Simulation summary

r2SCAN+rVV10 predicts that Sr$_3$Cs$_2$Cl$_8$ [P$\bar{1}$, No. 2] (no spin) has a crystal density of 2.87 g/cm3 and an atomization energy per atom of 4.06 eV/atom. DFT-PBEsol predicts that LaSnBi [Cmcm] has a volume of 30.1 A^3/atom. DFT-r2SCAN gives Ni3In [Pm-3m] a crystal density of 9.55 g/cm3, a signed distance to the hull of all other phases (positive above) of 71 meV/atom, an atomization energy per atom of 4.13 eV/atom and a total DOS at the Fermi energy of 0.67 per eV per atom. DFT-r2SCAN gives Dy$_2$CaTe$_4$ [P2/m, No. 10] a bulk modulus K of 35 GPa. r2SCAN+rVV10 gives Ge$_4$Se$_9$ [Pca2$_1$, No. 29] a formation energy of -0.27 eV/atom. DFT-r2SCAN predicts that stannite ZnCu$_2$SiSe$_4$ has a crystal density of 5.27 g/cm3, a signed distance to the hull of all other phases (positive above) of 6 meV/atom and an atomization energy per atom of 3.49 eV/atom. When ZnCu2SiSe4 (orthorhombic, Pmn21) is measured, the density is 5.22 g/cm³ (experimental density). DFT-HSE06 predicts that Ta$_3$CoLu$_{12}$O$_{28}$ [P1, No. 1] has a theoretical band gap of 1.25 eV. DFT-r2SCAN gives AlGaCa$_2$ [Cmcm, No. 63] a volume of 24.5 A^3/atom.